First-principles data

crystal  method  remark  energy at the step's foot relative to the terrace [eV]
lone Nb adatom at a square-microfaceted A step on Os(0001)  RPBE  -  -1.295
isolated Pd(ads) at step B (triangular microfacet) of Cu(111)  DFT (PBEsol)  -  -0.880
isolated Ta(ads) at step B (triangular microfacet) of Ir(111)  RPBE  -  -0.844
a single Zn adatom at a B step (with a triangular microfacet) of Pd(111)  RPBE  the slab's magnetism may be an artefact  -0.558